NbTaAl2N4O2 (space group P1), neutral O-site vacancy (next to 1 Al and 1 Ta), pure-element reservoirs, 30-atom supercell / DFT (PBEsol) / energy of formation: 5.91 eV
TiZrGeSi3 (space group C2) / DFT (PBE) / electronic density of states near the Fermi level (within about 0.2 eV): 0.348 states/eV per atom
PdPtSi2 (space group Pmc2_1) / DFT-LDA / E_f: -0.69 eV atom⁻¹
NiZr2 (space group I4/mcm), neutral Ni-site vacancy, Ni-rich limit, 24-atom supercell / DFT (PBE) (remark: doubtful: it includes the strain energy of another functional's geometry) / energy of formation: 1.71 eV
Zn5MgS3Se3 (space group P3m1), In atom occupying a Zn lattice site (site 1 of 5), 1/15 substitution / DFT-LDA (remark: doubtful: the moment doesn't fit the electron count, so bands are partly filled on this k-mesh) / total magnetization of the cell: 0.871 μ_B / largest on-site spin moment: 0.231 μ_B
Ti, (001)-oriented slab, about 12 Å thick, with antimony in place of the outermost titanium / DFT (r2SCAN) / electronic density of states near the Fermi level (within about 0.2 eV): 0.897 states/eV per atom
B20 SnRh / DFT (PBEsol) / electronic density of states near the Fermi level (within about 0.2 eV): 0.277 states/eV per atom
MgHgS2 (space group P3m1), neutral S-site vacancy (next to 3 Hg and 1 Mg), periodic cell with 36 atoms / DFT (PBE) / computed max. energy gap near E_F: 1.279 eV / computed E_gap (HOMO-LUMO): 1.279 eV
PtLaGe(110) slab (space group I4_1md), 7.6 Å slab / DFT (PBE) / workfunction: 3.55 eV
SnGe3O4, sheet / DFT (PBEsol) (remark: doubtful) / ionization energy: 5.44 eV
GaMg2AgSe2S2 (space group Pmn2_1) / HSE06@PBE / computed bandgap: 2.90 eV
AlCuTe2 (space group R-3m), neutral H in an interstitial position, periodic cell with 28 atoms / MS2 / electronic density of states near the Fermi level (within about 0.4 eV): 0.337 states/eV per atom
MoW2S6 (space group P1), Ta atom occupying a Mo lattice site, 1/4 substitution / PBE+D3(BJ) / substitution energy E_sub: -0.62 eV
NbTaBr5Cl3 (space group P1) / PBE+D3(BJ) (remark: doubtful) / mean clamped-ion dielectric constant: 5.010
Ga5N2Sb3 (space group C2) / DFT (PBEsol) / mean interatomic distance between antimony and its 4 nearest neighbouring atoms: 2.635 angstrom
WO2Br2 (space group Pmma), sheet, 1 layer / rev-vdW-DF2 / electron affinity: 6.26 eV